formula	space group	method	G [GPa]	Young's modulus of elasticity [GPa]
NbC8	P6/mmm	PBEsol	131	332
Sr$_{4}$Be$_{6}$AlSi	P$\bar{6}$m2	r2SCAN+rVV10	24	61
CuCdPt2O6	Cmmm	r2SCAN+U	64	173
W2Mo2C3	P63/mmc	PBEsol	169	437
TlCrSnS4	Pm	r2SCAN+rVV10	23	58
SrSc$_{2}$Se$_{4}$	P2/m	r2SCAN+rVV10	32	79
PdPtSe2	Pmmm	r2SCAN+rVV10	18	51
cadmium peroxide (CdO$_{2}$)	Pnnm	r²SCAN	36	98